First-principles data

When neutral v_N in CrZr31O15N33 [P1, triclinic] (N-rich) is calculated with DFT-r2SCAN, the defect formation energy is 0.7 eV.
When neutral v_In in Ba2In2Ta2O9 [P-3m1, trigonal] (In-rich) is calculated with DFT-r2SCAN, the defect formation energy is 0.3 eV.
When neutral v_Sc in Sc3CoSi2 [Pnma, orthorhombic] (Sc-rich) is calculated with DFT-r2SCAN, the defect formation energy is 2.4 eV.
When neutral v_O in Zr2O(AsO4)2 [Cmce, orthorhombic] (O-rich) is calculated with DFT-r2SCAN, the defect formation energy is 2.3 eV.
We ran DFT-r2SCAN on neutral v_Fe in FeCo2Pd3 [P4/mmm, tetragonal] (Fe-rich) and found that its defect formation energy is 2.2 eV.
When neutral v_Sr in SrFeIr3In2Ge4 [Cm, monoclinic] (Sr-rich) is calculated with DFT-r2SCAN, the defect formation energy is 3.3 eV.
When a neutral Ba vacancy in Ba2PdH4 [Pnma] (Ba-rich) is calculated with r2SCAN+rVV10, the defect formation energy is 3.5 eV.
When neutral v_S in YbZrS3 [R-3, rhombohedral] (S-rich) is calculated with r2SCAN+rVV10, the defect formation energy is 4.6 eV.
We ran r2SCAN+rVV10 on neutral v_Tl in cesium tetrabromothallate(III) [P21/c, monoclinic] (Tl-rich) and found that its defect formation energy is 3.4 eV.
We ran DFT-r2SCAN on neutral v_O in pyrochlore Hg2Ta2O7 (O-rich) and found that its defect formation energy is 1.9 eV.
We ran DFT-r2SCAN on neutral v_Zr in ZrSnO3 [R-3, rhombohedral] (Zr-rich) and found that its defect formation energy is 11.7 eV.